transition-state theory on r2SCAN+rVV10 predicts that the reaction HfCl4 → HfCl3* + Cl* at a full inhibitor layer of acetic acid (bound by AcOH → C2H3O2* + ½ H2; 7.6 per nm²) on Ru (0001), bare (1.57 nm² supercell, gas pressure 10 Pa) (remark: not checked against measurements; the inhibitors move aside, over an unknown barrier; the product can fall back, so it assumes a further step that takes 1 s; with estimated vibrations) has a log10 of the site-normalized net reaction rate in s⁻¹ at 150 °C, with competing channels neglected of -24.9, a log10 of the site-normalized net reaction rate in s⁻¹ at 250 °C, with competing channels neglected of -22.7 and a log10 of the site-normalized net reaction rate in s⁻¹ at 350 °C, with competing channels neglected of -21.1.
transition-state theory on r2SCAN+rVV10 gives the reaction Mo(CO)6 → MoC6O6(NH2)* (in which the surface's Si-N bond parts, with what it took from the surface in brackets) at a full inhibitor layer of butanoic acid (bound by nPrCOOH + NH2* → C4H7O2* + NH3; 4.3 per nm²), less one molecule per cell, on a-Si3N4 with an areal density of 4.3 per nm² for NH2 and 4.3 per nm² for NH (1.16 nm² supercell, gas pressure 10 Pa) (remark: not checked against measurements; its edge-sharing tetrahedra may be unusually reactive; one patch of a glass that a learned potential made; the slab has a lower form; with estimated vibrations) a log10 of the site-normalized net reaction rate in s⁻¹ at 150 °C, with competing channels neglected of -14.7, a log10 of the site-normalized net reaction rate in s⁻¹ at 250 °C, with competing channels neglected of -12.0 and a log10 of the site-normalized net reaction rate in s⁻¹ at 350 °C, with competing channels neglected of -10.5.
transition-state theory on ωB97M-V//r2SCAN+rVV10 gives the reaction [C2H3O2]* + RuCp2 → C5H5* + [C2H3O2]Ru(C5H5) (RuCp2 = bis(cyclopentadienyl)ruthenium) at a full inhibitor layer of acetic acid (bound by AcOH + OH* → C2H3O2* + H2O; 0.7 per nm²) on methylated amorphous SiO2 (a model of SiOCH), with 2.8 Si-CH3 and 1.4 OH per nm² (1.45 nm² cell, gas at 10 Pa) (remark: not checked against measurements; a higher saddle may lie on the way; from a constrained structure, not a true saddle; one patch of a glass that a learned potential made; the by-product is still bonded; the slab may have a lower form; with estimated vibrations) a log10 of the site-normalized net reaction rate in s⁻¹ at 150 °C, with competing channels neglected of -37.9, a log10 of the site-normalized net reaction rate in s⁻¹ at 250 °C, with competing channels neglected of -30.8 and a log10 of the site-normalized net reaction rate in s⁻¹ at 350 °C, with competing channels neglected of -25.9.
transition-state theory on optB88-vdW//r2SCAN+rVV10 gives the reaction tBuCOOH → O2CtBu* + H* (by O-H scission; tBuCOOH = pivalic acid) on a-Al2O3 with a surface OH coverage of 7.2 per nm² (1.11 nm² supercell, gas pressure 10 Pa) (remark: r2SCAN+rVV10 missed its lab check on sticking probabilities; includes a surface proton's move; one patch of a glass that a learned potential made; the product can fall back, so it assumes a further step that takes 1 s; the slab has a lower form; with estimated vibrations) a log10 of the site-normalized net reaction rate in s⁻¹ at 150 °C, with competing channels neglected of 1.0, a log10 of the site-normalized net reaction rate in s⁻¹ at 250 °C, with competing channels neglected of 0.8, a log10 of the site-normalized net reaction rate in s⁻¹ at 350 °C, with competing channels neglected of -1.1 and a log10 of the site-normalized net reaction rate in s⁻¹ at 450 °C, with competing channels neglected of -2.9.
transition-state theory on ωB97M-V//r2SCAN+rVV10 predicts that the reaction C4H9S* + H2 → BuSH + H* at a full inhibitor layer of butanethiol (bound by BuSH + OH* → C4H9S* + H2O; 3.3 per nm²) on a-HfO2 with a surface OH coverage of 6.7 per nm² (1.19 nm² supercell, gas pressure 10 Pa) (remark: r2SCAN+rVV10 missed its lab check on layers' densities and losses; one patch of a glass that a learned potential made) has a log10 of the site-normalized net reaction rate in s⁻¹ at 150 °C, with competing channels neglected of -19.7, a log10 of the site-normalized net reaction rate in s⁻¹ at 250 °C, with competing channels neglected of -15.4, a log10 of the site-normalized net reaction rate in s⁻¹ at 350 °C, with competing channels neglected of -12.5 and a log10 of the site-normalized net reaction rate in s⁻¹ at 450 °C, with competing channels neglected of -10.3.